{"compound": "orthorhombic WMo3B4", "space_group": "Imm2", "method": "r2SCAN", "states at Fermi level with spin-orbit coupling [per eV per atom]": 0.31}
{"compound": "trigonal CaHfRuO6", "space_group": "P-31c", "method": "r2SCAN", "states at Fermi level with spin-orbit coupling [per eV per atom]": 0.47, "cohesive energy with spin-orbit coupling [eV/atom]": 5.84}
{"compound": "monoclinic Sc6IrZn3", "space_group": "P21/m", "method": "r2SCAN", "states at Fermi level with spin-orbit coupling [per eV per atom]": 0.60, "cohesive energy with spin-orbit coupling [eV/atom]": 3.95}
{"compound": "cubic TiRh6Ir", "space_group": "Fm-3m", "method": "r2SCAN", "states at Fermi level with spin-orbit coupling [per eV per atom]": 0.75, "cohesive energy with spin-orbit coupling [eV/atom]": 5.70}